DFT results

## YCr2AlO6 (R3)
PBEsol+DMFT results
largest persistent d-electron local moment in the paramagnet: 2.912 μB
maximum equal-time d-shell moment: 3.054 μB

## NiGeO3 (R-3), on the lattice of NiTiO3
PBEsol+DMFT results
largest persistent d-electron local moment in the paramagnet: 1.897 μB
maximum equal-time d-shell moment: 1.925 μB

## Ti3Cu4 (I4/mmm), -2.4% uniaxial strain along [001], other dimensions held
PBEsol+DMFT results
largest persistent d-electron local moment in the paramagnet: 0.359 μB
maximum equal-time d-shell moment: 1.695 μB
quasi-particle mass in units of the bare band mass: 1.321

## Ni2CoGe (F-43m)
PBEsol+DMFT results
largest persistent d-electron local moment in the paramagnet: 0.427 μB
maximum equal-time d-shell moment: 1.440 μB
quasi-particle mass in units of the bare band mass: 1.688

## NiPt3O8 (P-3m1), +2.25% biaxial strain in the (0001) plane
PBEsol+DMFT results
largest persistent d-electron local moment in the paramagnet: 0.405 μB
maximum equal-time d-shell moment: 1.281 μB

## Ti5Mo6Cu (Immm)
PBEsol+DMFT results
largest persistent d-electron local moment in the paramagnet: 0.165 μB
maximum equal-time d-shell moment: 1.806 μB
quasi-particle mass in units of the bare band mass: 1.159

## Fe5Ni3 (Cmmm)
PBEsol+DMFT results
largest persistent d-electron local moment in the paramagnet: 2.070 μB
maximum equal-time d-shell moment: 2.506 μB

## Pt2Sn2MoWS12 (C2)
PBEsol+DMFT results
largest persistent d-electron local moment in the paramagnet: 0.266 μB
maximum equal-time d-shell moment: 1.881 μB

## Ti3TaTl2C2 (P3m1)
PBEsol+DMFT results
largest persistent d-electron local moment in the paramagnet: 0.098 μB
maximum equal-time d-shell moment: 1.565 μB
quasi-particle mass in units of the bare band mass: 1.088

## V3CuN (Pm-3m)
PBEsol+DMFT results
largest persistent d-electron local moment in the paramagnet: 0.390 μB
maximum equal-time d-shell moment: 1.915 μB
quasi-particle mass in units of the bare band mass: 1.482

## Mn4Pt5 (I4/mmm)
PBEsol+DMFT results
largest persistent d-electron local moment in the paramagnet: 3.802 μB
maximum equal-time d-shell moment: 3.925 μB

## Co2Zn2SnGe (Amm2)
PBEsol+DMFT results
largest persistent d-electron local moment in the paramagnet: 0.155 μB
maximum equal-time d-shell moment: 1.339 μB
quasi-particle mass in units of the bare band mass: 1.295

## Cs2LiCoC6N6 (Fm-3m)
PBEsol+DMFT results
largest persistent d-electron local moment in the paramagnet: 0.000 μB
maximum equal-time d-shell moment: 1.255 μB

## NiTiPt (Imma), at 4.5 GPa
PBEsol+DMFT results
largest persistent d-electron local moment in the paramagnet: 0.082 μB
maximum equal-time d-shell moment: 1.590 μB
quasi-particle mass in units of the bare band mass: 1.181

## PrCoSi (P4/nmm)
PBEsol+DMFT results
largest persistent d-electron local moment in the paramagnet: 0.281 μB
maximum equal-time d-shell moment: 1.407 μB
quasi-particle mass in units of the bare band mass: 1.410

## Y5Ti3N8 (R-3m)
PBEsol+DMFT results
largest persistent d-electron local moment in the paramagnet: 0.098 μB
maximum equal-time d-shell moment: 1.361 μB
quasi-particle mass in units of the bare band mass: 1.122